gaseous IrCp(CO), name: carbonyl(cyclopentadienyl)iridium by G0W0@ωB97X-D3(BJ)//ωB97X-D3(BJ) (remark: not checked against measurements; a ground state's spin is unsure) -> E_B of occupied level 13 (numbered from the HOMO, degenerate levels grouped) 14.1 eV, E_B of occupied level 14 (numbered from the HOMO, degenerate levels grouped) 14.4 eV, E_B of occupied level 15 (numbered from the HOMO, degenerate levels grouped) 14.6 eV, E_B of occupied level 16 (numbered from the HOMO, degenerate levels grouped) 15.1 eV, E_B of occupied level 17 (numbered from the HOMO, degenerate levels grouped) 15.9 eV, E_B of occupied level 18 (numbered from the HOMO, degenerate levels grouped) 18.1 eV
gaseous SeCl(NEt2), name: chloro(diethylamido)selenium by G0W0@ωB97X-D3(BJ)//ωB97X-D3(BJ) -> E_B of occupied level 13 (numbered from the HOMO, degenerate levels grouped) 16.4 eV, E_B of occupied level 14 (numbered from the HOMO, degenerate levels grouped) 16.6 eV, E_B of occupied level 15 (numbered from the HOMO, degenerate levels grouped) 18.9 eV
gaseous MoI5, name: molybdenum pentaiodide by G0W0@ωB97X-D3(BJ)//ωB97X-D3(BJ) (remark: not checked against measurements) -> E_B of occupied level 13 (numbered from the HOMO, degenerate levels grouped) 12.4 eV, E_B of occupied level 14 (numbered from the HOMO, degenerate levels grouped) 12.4 eV, E_B of occupied level 15 (numbered from the HOMO, degenerate levels grouped) 20.7 eV, E_B of occupied level 16 (numbered from the HOMO, degenerate levels grouped) 21.4 eV, E_B of occupied level 17 (numbered from the HOMO, degenerate levels grouped) 21.9 eV
gaseous Si(NMe2)2(OiPr), name: bis(dimethylamido)(isopropoxo)silicon by G0W0@ωB97X-D3(BJ)//ωB97X-D3(BJ) (remark: not checked against measurements) -> E_B of occupied level 13 (numbered from the HOMO, degenerate levels grouped) 15.3 eV, E_B of occupied level 14 (numbered from the HOMO, degenerate levels grouped) 15.5 eV, E_B of occupied level 15 (numbered from the HOMO, degenerate levels grouped) 16.1 eV, E_B of occupied level 16 (numbered from the HOMO, degenerate levels grouped) 16.4 eV, E_B of occupied level 17 (numbered from the HOMO, degenerate levels grouped) 17.4 eV, E_B of occupied level 18 (numbered from the HOMO, degenerate levels grouped) 19.4 eV
gaseous Ru(O)H, name: hydridooxoruthenium by G0W0@ωB97X-D3(BJ)//ωB97X-D3(BJ) (remark: not checked against measurements) -> E_B of occupied level 13 (numbered from the HOMO, degenerate levels grouped) 28.6 eV
gaseous IrO2I2, name: diiododioxoiridium by G0W0@ωB97X-D3(BJ)//ωB97X-D3(BJ) (remark: not checked against measurements) -> E_B of occupied level 13 (numbered from the HOMO, degenerate levels grouped) 14.0 eV, E_B of occupied level 14 (numbered from the HOMO, degenerate levels grouped) 14.5 eV, E_B of occupied level 15 (numbered from the HOMO, degenerate levels grouped) 14.6 eV, E_B of occupied level 16 (numbered from the HOMO, degenerate levels grouped) 14.6 eV, E_B of occupied level 17 (numbered from the HOMO, degenerate levels grouped) 15.7 eV, E_B of occupied level 18 (numbered from the HOMO, degenerate levels grouped) 16.0 eV
gaseous YCl2(OiPr), name: dichloro(isopropoxo)yttrium by G0W0@ωB97X-D3(BJ)//ωB97X-D3(BJ) (remark: not checked against measurements) -> E_B of occupied level 13 (numbered from the HOMO, degenerate levels grouped) 22.8 eV, E_B of occupied level 14 (numbered from the HOMO, degenerate levels grouped) 23.5 eV, E_B of occupied level 15 (numbered from the HOMO, degenerate levels grouped) 23.9 eV, E_B of occupied level 16 (numbered from the HOMO, degenerate levels grouped) 24.3 eV, E_B of occupied level 17 (numbered from the HOMO, degenerate levels grouped) 29.8 eV, E_B of occupied level 18 (numbered from the HOMO, degenerate levels grouped) 33.5 eV
gaseous BMe2(Me-amd), name: (N,N'-dimethylacetamidinato)dimethylborane by G0W0@ωB97X-D3(BJ)//ωB97X-D3(BJ) -> E_B of occupied level 13 (numbered from the HOMO, degenerate levels grouped) 15.0 eV, E_B of occupied level 14 (numbered from the HOMO, degenerate levels grouped) 15.9 eV, E_B of occupied level 15 (numbered from the HOMO, degenerate levels grouped) 16.8 eV, E_B of occupied level 16 (numbered from the HOMO, degenerate levels grouped) 17.0 eV, E_B of occupied level 17 (numbered from the HOMO, degenerate levels grouped) 18.1 eV
gaseous Hf(NEt2)3, name: tris(diethylamido)hafnium by G0W0@ωB97X-D3(BJ)//ωB97X-D3(BJ) (remark: not checked against measurements) -> E_B of occupied level 13 (numbered from the HOMO, degenerate levels grouped) 15.1 eV, E_B of occupied level 14 (numbered from the HOMO, degenerate levels grouped) 15.6 eV, E_B of occupied level 15 (numbered from the HOMO, degenerate levels grouped) 15.9 eV, E_B of occupied level 16 (numbered from the HOMO, degenerate levels grouped) 16.1 eV, E_B of occupied level 17 (numbered from the HOMO, degenerate levels grouped) 18.4 eV, E_B of occupied level 18 (numbered from the HOMO, degenerate levels grouped) 18.7 eV
gaseous MoF2(OH), name: difluoro(hydroxo)molybdenum by G0W0@ωB97X-D3(BJ)//ωB97X-D3(BJ) (remark: not checked against measurements) -> E_B of occupied level 13 (numbered from the HOMO, degenerate levels grouped) 31.3 eV, E_B of occupied level 14 (numbered from the HOMO, degenerate levels grouped) 35.6 eV
gaseous PdCp2, name: bis(cyclopentadienyl)palladium by G0W0@ωB97X-D3(BJ)//ωB97X-D3(BJ) (remark: not checked against measurements; a ground state's spin is unsure) -> E_B of occupied level 13 (numbered from the HOMO, degenerate levels grouped) 13.7 eV, E_B of occupied level 14 (numbered from the HOMO, degenerate levels grouped) 13.8 eV, E_B of occupied level 15 (numbered from the HOMO, degenerate levels grouped) 17.3 eV, E_B of occupied level 16 (numbered from the HOMO, degenerate levels grouped) 17.8 eV, E_B of occupied level 17 (numbered from the HOMO, degenerate levels grouped) 22.2 eV, E_B of occupied level 18 (numbered from the HOMO, degenerate levels grouped) 26.7 eV
gaseous MoH(CO)3, name: tricarbonylhydridomolybdenum by G0W0@ωB97X-D3(BJ)//ωB97X-D3(BJ) (remark: not checked against measurements) -> E_B of occupied level 13 (numbered from the HOMO, degenerate levels grouped) 19.1 eV, E_B of occupied level 14 (numbered from the HOMO, degenerate levels grouped) 34.4 eV
gaseous Rh(NH2)(OAc)2, name: bis(acetato)(amido)rhodium by G0W0@ωB97X-D3(BJ)//ωB97X-D3(BJ) (remark: not checked against measurements) -> E_B of occupied level 13 (numbered from the HOMO, degenerate levels grouped) 16.2 eV, E_B of occupied level 14 (numbered from the HOMO, degenerate levels grouped) 16.7 eV, E_B of occupied level 15 (numbered from the HOMO, degenerate levels grouped) 17.0 eV, E_B of occupied level 16 (numbered from the HOMO, degenerate levels grouped) 18.3 eV, E_B of occupied level 17 (numbered from the HOMO, degenerate levels grouped) 24.2 eV, E_B of occupied level 18 (numbered from the HOMO, degenerate levels grouped) 26.5 eV
gaseous HfCp2(NH2)2, name: diamidobis(cyclopentadienyl)hafnium by G0W0@ωB97X-D3(BJ)//ωB97X-D3(BJ) (remark: not checked against measurements) -> E_B of occupied level 13 (numbered from the HOMO, degenerate levels grouped) 18.0 eV, E_B of occupied level 14 (numbered from the HOMO, degenerate levels grouped) 22.5 eV, E_B of occupied level 15 (numbered from the HOMO, degenerate levels grouped) 24.5 eV, E_B of occupied level 16 (numbered from the HOMO, degenerate levels grouped) 26.9 eV, E_B of occupied level 17 (numbered from the HOMO, degenerate levels grouped) 39.2 eV
gaseous LaH(iPr)2, name: hydridodiisopropyllanthanum by G0W0@ωB97X-D3(BJ)//ωB97X-D3(BJ) (remark: not checked against measurements) -> E_B of occupied level 13 (numbered from the HOMO, degenerate levels grouped) 23.3 eV, E_B of occupied level 14 (numbered from the HOMO, degenerate levels grouped) 24.0 eV, E_B of occupied level 15 (numbered from the HOMO, degenerate levels grouped) 25.0 eV, E_B of occupied level 16 (numbered from the HOMO, degenerate levels grouped) 25.7 eV
gaseous RhF3, name: rhodium trifluoride by G0W0@ωB97X-D3(BJ)//ωB97X-D3(BJ) (remark: not checked against measurements) -> E_B of occupied level 13 (numbered from the HOMO, degenerate levels grouped) 17.3 eV, E_B of occupied level 14 (numbered from the HOMO, degenerate levels grouped) 18.0 eV, E_B of occupied level 15 (numbered from the HOMO, degenerate levels grouped) 18.0 eV, E_B of occupied level 16 (numbered from the HOMO, degenerate levels grouped) 18.4 eV, E_B of occupied level 17 (numbered from the HOMO, degenerate levels grouped) 35.8 eV, E_B of occupied level 18 (numbered from the HOMO, degenerate levels grouped) 36.8 eV